crystal	symmetry	functional	remark	heat of formation [eV atom⁻¹]	lab value
Al7P4Sb2As	P1	AM05	doubtful: it includes the strain energy of another functional's geometry	-0.35	-
ordered LaNi4Si0.5Ge0.5	Immm	SevenNet-0 (machine-learned potential)	-	-0.52	-
AlInF4	C2/c	PBEsol	-	-2.91	-
PtSnMo6	Pm-3	r2SCAN-L	-	-0.01	-
PbSnBa2O6	Fm-3m	HSE06	-	-2.01	-
Pd5AlGe	P4/mmm	MACE-MPA-0 (machine-learned potential)	-	-0.59	-
LaBa2O3F	P4/nmm	SevenNet-l3i5+D3(BJ) (machine-learned potential)	-	-3.15	-
NbSrO3	P4/mbm	SevenNet-0 (machine-learned potential)	-	-2.79	-
Ca2Ag2SeTeF2	P4mm	r2SCAN+rVV10	-	-2.15	-
Nb2N	P63/mmc	HSE06	-	-0.73	Nb2N (hexagonal, P63/mmc): formation enthalpy = -253.3 kJ/mol
AlHgPSe	R3m	BEEF-vdW	-	-0.32	-
ordered Ga0.375Al0.625As0.5P0.5	R3m	PET-OMAD-S (machine-learned potential)	-	-0.44	-
GaVO4	I-4	SCAN	doubtful: it includes the strain energy of another functional's geometry	-2.33	-
cubic antiperovskite K3OI	-	MACE-MPA-0 (machine-learned potential)	-	-1.35	-
Ga2Pd2ScY	P-3m1	r2SCAN	-	-0.93	-
ordered BeTe0.75S0.25	Pm	MACE-MPA-0+D3(BJ) (machine-learned potential)	-	-0.37	-
PbSn3Te3Se	Amm2	PBEsol	-	-0.34	-
Pb2AlYMg	P3m1	PBEsol	-	-0.18	-
CdSiCl6	R-3	SG4	-	-0.94	-
PdY2Ge	Amm2	LDA	-	-0.95	-
Sc4SnC2Sb	P-6m2	r2SCAN+SOC	-	-0.88	-
TiYSi	P4/nmm	BEEF-vdW	-	-0.66	-
Zn2Si	Fm-3m	RPA@r2SCAN	-	0.15	-
Rb2SeBr4I2	C2/m	LDA	doubtful: it includes the strain energy of another functional's geometry	-1.15	-